In3AlAs4 (space group No. 215), Rh_In center, alloy with an ordered atomic arrangement
functional: r2SCAN+rVV10
Bader charge of the Rh atom in charge state +2: -0.04 e
Bader charge of the Rh atom in charge state +1: -0.02 e

AlSb, Rh_Al center
functional: r2SCAN+rVV10
Bader charge of the Rh atom in charge state +2: -0.37 e
Bader charge of the Rh atom in charge state +1: -0.38 e